DFT results

## Sc$_2$PTe$_2$, 2D sheet
r2SCAN+SOC results
density of states N(E) averaged over approximately E$_F$ ± 0.4 eV: 0.455 states/eV per atom

## Ga$_2$Au$_4$Mg$_2$Sr$_3$ (P-3m1)
DFT-r2SCAN results
lattice parameter a: 4.502 angstrom
length of lattice vector c: 16.09 angstrom

## H$_2$HgNCl (Pmma)
evGW@r2SCAN results
calculated largest E$_g$ near the Fermi energy: 5.196 eV
calculated energy separation between the highest filled and lowest empty states: 5.196 eV

## Al$_3$NiPtRu (P4mm), Pb on the Pt site, sublattice concentration 1/4
DFT-PBEsol results
substitutional energy: 4.43 eV

## SnPd$_2$Sc$_2$(100) surface (P4/mbm), 11.2 Å thick film
DFT-r2SCAN results
work function Φ: 3.37 eV

## Al$_8$C$_3$N$_4$ (R-3m), H on the N site (site 2 of 2), sublattice concentration 1/12
DFT-PBEsol results
density of states N(E) averaged over approximately E$_F$ ± 0.4 eV: 0.109 states/eV per atom

## Ga$_5$Ba$_6$O (R-3c), neutral vacancy on the Ba sublattice, 24-atom cell, chemical potentials of the pure elements
r2SCAN+SOC results
remark: doubtful: it includes the strain energy of another functional's geometry
energy of formation: 1.21 eV

## Ag$_8$Y(101) surface (I4/mmm), 7.6 Å thick film
DFT-r2SCAN results
calculated VBM–CBM gap: 0.00 eV

## Zr$_3$Y$_4$O$_{12}$ (R-3)
DFT-PBEsol results
volume: 12.7 Å3/atom

## VSr$_2$N$_3$(001) surface (C2/c), 12.2 Å thick film
DFT-HSE06 results
calculated min. direct gap: 2.817 eV

## Ga$_3$AlIn$_2$N$_6$ (Pm)
DFT-HSE06 results
mass density: 6.118 g/cm3
mean NN distance: 1.956 angstrom
lattice parameter a: 4.602 angstrom
b-axis lattice constant: 3.266 angstrom
length of lattice vector c: 9.929 angstrom
conventional unit-cell parameter β: 90.04 deg

## HfSn3S5Se3 (Pm)
rVV10 results
remark: doubtful: the gap is so narrow that the bands may be inverted
directionally averaged hole effective mass (harmonic mean): 0.438 m0